Calculated properties

Crystal & Symmetry & Case & Functional & Remark & Result \\
\hline
Ag3PS4(010) on a NaErS2(0001) substrate & - & - & r2SCAN+rVV10 & - & interface separation energy 0.709 J/m2; closest atomic contact across the interface 2.57 angstrom; interface dipole Δ 2.86 eV \\
KLaO2(10-14) on a Cu2ZnSnS4(001) substrate & - & - & r2SCAN+rVV10 & - & interface separation energy 1.08 J/m2; closest atomic contact across the interface 1.94 angstrom \\
NdS2(100) on a Ge(100) substrate & - & - & r2SCAN+rVV10 & - & closest atomic contact across the interface 2.44 angstrom; interface dipole Δ -0.0204 eV \\
C2/c LaNbO4(010) on Cmcm Ta3N5(110) & - & - & r2SCAN+rVV10 with HSE06 band edges & - & valence band discontinuity ΔE_v (positive if higher in LaNbO4) -2.58 eV; conduction band discontinuity ΔE_c (positive if higher in LaNbO4) 0.448 eV \\
YAl2Si2 & No. 164 & (10-11) surface plane & DFT (r2SCAN) & - & surface formation energy 0.9 J/m2 \\
Pnma CaTiO3(010) on Pm-3m K3OI(100) & - & - & r2SCAN+rVV10 with HSE06 band edges & - & valence band discontinuity ΔE_v (positive if higher in CaTiO3) -0.564 eV; conduction band discontinuity ΔE_c (positive if higher in CaTiO3) 1.01 eV \\
BaCu2Se2(101)/BiF3(100) heterojunction & - & - & r2SCAN+rVV10 with HSE06 band edges & - & valence band discontinuity ΔE_v (positive if higher in BaCu2Se2) 4.26 eV \\
R-3m Bi3Se4(0001) on F-43m BN(110) & - & - & r2SCAN+rVV10 & this method failed a lab check: work of separation & interface separation energy 0.268 J/m2 \\
NdGa2(10-11)/TiO2(110) (P4_2/mnm) stack & - & - & r2SCAN+rVV10 with HSE06 band edges & this method failed a lab check: a barrier's change between two metals on one substrate; 4f levels left out & Schottky barrier height for electrons 0.410 eV; Schottky barrier height for holes 2.96 eV \\
Na(110) on a Lu2WO6(001) substrate & - & - & r2SCAN+rVV10 & this method failed a lab check: work of separation & interface separation energy 1.05 J/m2 \\
Fm-3m Pt(111) on Fm-3m Pb(100), fit 2 & - & - & r2SCAN+rVV10 & - & interface separation energy 2.88 J/m2; closest atomic contact across the interface 2.71 angstrom; contact potential difference 1.96 eV \\
WC(11-20) on a fcc Co(100) substrate, lattice match 4 & - & - & r2SCAN+rVV10 & - & interface separation energy 4.56 J/m2; closest atomic contact across the interface 1.98 angstrom; contact potential difference 0.322 eV \\
Ti2InN(0001) on a Li2CeN2(0001) substrate & - & - & r2SCAN+rVV10 & this method failed a lab check: work of separation & interface separation energy 0.745 J/m2 \\
NbSe2(0001) on a Cs2P3(001) substrate & - & - & r2SCAN+rVV10 & this method failed a lab check: work of separation & interface separation energy 0.535 J/m2 \\
HfSi/ZnTe(001) stack & - & - & r2SCAN with HSE06 band edges & this method failed a lab check: a barrier's change between two contacts on one III–V crystal; this method failed a lab check: a barrier's change between two nitrides or other such compounds on Si or Ge & Schottky barrier height for electrons 1.23 eV; Schottky barrier height for holes 0.731 eV \\
TaSb2(20-1)/Cu2CdSnTe4(101) stack & - & - & r2SCAN+rVV10 with HSE06 band edges & this method failed a lab check: a barrier's change between two metals on one substrate & Schottky barrier height for electrons 0.219 eV; Schottky barrier height for holes 0.294 eV \\